Simulation summary

Sb2TeS2 (R3m) by r2SCAN -> ordinary index of refraction no (E ⊥ c) 4.952, refractive index for light polarized along the c axis 3.561
trigonal TlNaF4 (P3121, #152) by r2SCAN -> ordinary index of refraction no (E ⊥ c) 1.620, refractive index for light polarized along the c axis 1.612